Pb8Zn3F22 in P2_1/c | PET-MAD corrected by r2SCAN, by classical dynamics | activation energy of F's diffusion in the perfect crystal, in dynamics under a potential corrected by DFT 0.37 eV | log10 of F's tracer diffusion coefficient (or its upper limit) at 800 K in the perfect crystal, in dynamics under a potential corrected by DFT -5.55 cm²/s | log ionic conductivity of F (or its upper limit) at 800 K in the perfect crystal -0.24 log₁₀ of S/cm
CsBi3F10 in Fm-3m, element: F, temperature: 800, vacancies: 0 | PET-MAD corrected by r2SCAN, by classical dynamics | activation energy of F's diffusion in the perfect crystal, in dynamics under a potential corrected by DFT 0.59 eV
Ra5Cl2F8 in P3m1 | PET-MAD corrected by r2SCAN, by classical dynamics | activation energy of F's diffusion in the perfect crystal, in dynamics under a potential corrected by DFT 1.21 eV | log10 of F's tracer diffusion coefficient (or its upper limit) at 800 K in the perfect crystal, in dynamics under a potential corrected by DFT -6.87 cm²/s | log ionic conductivity of F (or its upper limit) at 800 K in the perfect crystal -2.04 log₁₀ of S/cm